Simulation summary

Calculations on Co₄PdMn (Cm) with DFT-r2SCAN yield a total magnetic moment per atom of 1.81 μB/atom.
With Hartree-Fock, we obtain for C₁₀H₁₂Br₂CuN₄O₂ (P1̄) (under 1 GPa pressure) a total magnetic moment per atom of 0.03 μB/atom.
Calculations on Hf₂FeIr₂CoGa₂ (P4̄m2) with DFT (LDA) yield a total magnetic moment per atom of 0.08 μB/atom.
With DFT (LDA), we obtain for PuGa₂ (P6/mmm) (remark: doubtful: it relaxed to a cell whose proportions differ from the given one's by over 8%) a total magnetic moment per atom of 1.67 μB/atom.
Calculations on CeGd₂In₃ (P4/mmm) with DFT-HSE06 yield a total magnetic moment per atom of 2.78 μB/atom.
Calculations on CoPd2 (Immm) (spins 90° spiral) with DFT (LDA) yield a total magnetic moment per atom of 0.00 μB/atom.
With HISS, we obtain for TaIrCo₄ (F4̄3m) (-1.5% (001) biaxial strain) (remark: doubtful: the cells may be in different spin or electronic states, so their differences needn't come from the stated change) a total magnetic moment per atom of 1.32 μB/atom.
With LDA (VWN), we obtain for NpRh₂Ge₂ (I4/mmm) a total magnetic moment per atom of 0.82 μB/atom.